DFT results

We ran r2SCAN on a (01-12)-oriented Ba3Lu4O9 surface (R32) (terminated by O over Ba, from the bulk band edges) and found that its ionisation energy is 4.09 eV.
When a (1 1 0)-oriented Sr2Mn2SnO8 surface (C2/m) (terminated by O over O and Sr, from the bulk band edges) is calculated with HSE06, the ionisation energy is 6.17 eV.
When a (1 0 0)-oriented ZnTa2O6 surface (Imm2) (terminated by 2 O over ZnTa2O2, from the bulk band edges) is calculated with r2SCAN, the ionisation energy is 7.29 eV.
When a (1 0 0)-oriented C20H44Li2N4 surface (P-1) (terminated by H (out of 3 H) over 2 H (out of 3 H) and CH, from the bulk band edges) is calculated with r2SCAN+rVV10, the ionisation energy is 3.56 eV.